Simulation summary

Compound & Case & Functional & Bader partial charge on the lanthanum atom [e] & net Bader charge of all ligands [e] & Displacement of the La atom away from the surface [Å] & Smallest bond length linking the lanthanum atom to the surface [Å] & Residual coordination number of the La atom to the surface \\
\hline
LaF$_{3}$(0001) surface & top La atom (originally bonded to 9 F) carrying 3 OH (the surface has 3 F fewer), lateral cell area of 1.33 nm² & r2SCAN+rVV10 & 2.36 & -2.23 & 0.02 & 2.45 & 6 \\
LaCl$_{3}$(10$\bar{1}$0) surface & top La atom (originally bonded to 8 Cl) carrying 1 PF3, lateral cell area of 1.96 nm² & r2SCAN+rVV10 & 2.12 & 0.03 & 0.03 & 2.90 & 8 \\